First-principles data

Task: estimate the HSE06 hybrid DFT result for an O monovacancy neighboring Cl at the O position (VO–ClO) in m-zirconia (charge -2, spin 1/2, on the O site with 4 Zr at a mean 2.21 Å and the O site with 3 Zr at a mean 2.09 Å, about C1 symmetry, nucleus: Zr with 5 O at 2.13 to 2.45 Å and 1 Cl at 2.41 Å, 3.19 Å from the atom with the most spin) (remark: hardly checked against measurements for such a metal; much of the isotropic part may be the PAW potential's error; the isotropic part is numerically unsure by about 3 MHz; the orbital term is left out, and may be large; the isotropic part lacks core polarization).
Answer: smallest-magnitude principal value of the ⁹¹Zr hyperfine tensor 6.70 MHz, intermediate-magnitude principal value of the ⁹¹Zr hyperfine tensor -9.44 MHz and ⁹¹Zr hyperfine interaction tensor eigenvalue of greatest magnitude -11.6 MHz